With LC-ωPBE, we obtain for In5Ga2As3Sb4 (space group R3m) a calculated E_g^dir of 3.128 eV.

With HSE06, we obtain for Sc2Se3 (space group Pnma) (under biaxial strain of +1.5% in the (001) plane) a calculated E_g^dir of 0.927 eV, a strain energy per atom of 4.139 meV per atom and a mean in-plane stress σ_∥ (positive = tensile) of 2.047 GPa. As measured, unstrained Sc2Se3 (Fddd) has a band gap of 2.13 eV.